Computed values

| Compound | Space group | System | Method | Formation energy [eV/atom] | experimental value |
|---|---|---|---|---|---|
| monoclinic Ag₂CdGeTe₃Se | #8 | - | r2SCAN+rVV10 | -0.2 | - |
| tetragonal NiIr₃ | #139 | NSP calculation | r2SCAN | 0.0 | - |
| YAM (yttrium aluminium monoclinic) | - | - | PBE0 | -3.6 | - |
| tetragonal LiNdTiO₄ | #129 | - | r2SCAN | -3.3 | - |
| Hf3ZnN | Cmcm | - | r2SCAN | -1.0 | - |
| Au | Fm-3m | - | r2SCAN+rVV10 | 0.0 | - |
| monoclinic Sr₂₃SnNb₄O₃₂ | #8 | - | HSE06 | -2.7 | - |
| V4O7 | P-1 | - | r2SCANh | -2.8 | formation enthalpy -631 kcal/mol (298 K) |
| Ni6AlTe2 | I4mm | - | r2SCAN | -0.3 | - |
| rhombohedral Tm₂Mn₂Co₁₅ | #166 | - | r2SCAN | -0.1 | - |
| tetragonal HgCd₂ | #139 | - | r2SCAN+rVV10 | 0.0 | - |
| Fe2Ni3 | I4/mmm | - | r2SCAN | -0.1 | - |
| tetragonal CrAlSi | #107 | - | r2SCAN | -0.1 | - |
| aluminate sodalite Sr₄Al₆O₁₂Se | - | - | r2SCAN | -3.2 | - |
| tetragonal DyZrPd₆ | #123 | - | r2SCAN | -0.9 | - |
| CaAg5Al7 | Imm2 | - | r2SCAN | -0.1 | - |
| cubic ordered ZnTe₀.₂₅S₀.₇₅ | #215 | - | r2SCAN | -0.8 | - |
| tetragonal LiLa₂₀Ag₃S₃₂ | #82 | - | r2SCANh | -2.3 | - |
| L21 Ni₂HfGa | - | - | r2SCAN | -0.6 | - |
| Mg3FeO4 | Pm-3m | - | r2SCAN+U | -2.6 | - |
| orthorhombic Ti₄BN₂ | #63 | - | r2SCAN | -1.4 | - |
| hexagonal Y₂MnIr₃ | #194 | - | r2SCAN | -0.8 | - |
| cubic Ba₄ZrAs₄ | #218 | - | r2SCAN+rVV10 | -1.4 | - |
| tetragonal Ac₂InTe | #123 | NSP calculation | r2SCAN | -1.1 | - |
| rhombohedral Sc₄P₃Te | #166 | - | r2SCAN+rVV10 | -1.7 | - |
| cubic Sr₄MnTi₃O₁₂ | #229 | - | r2SCAN+U | -3.2 | - |
| TmRu | Pm-3m | - | r2SCAN | -0.5 | - |
| orthorhombic FeNiP | #62 | - | r2SCAN | -0.4 | - |
| hexagonal Hf₃Se₄ | #176 | - | r2SCAN | -1.4 | - |
| tetragonal Pt₂CuSn | #123 | - | r2SCAN | -0.3 | - |
| magnesium aluminium oxide spinel | - | - | r2SCAN+U+rVV10 | -3.3 | formation enthalpy -2300.3 kJ/mol, or -3.4059 eV/atom (spinel, 298 K) |
| HfZr | P-6m2 | - | LDA | 0.0 | - |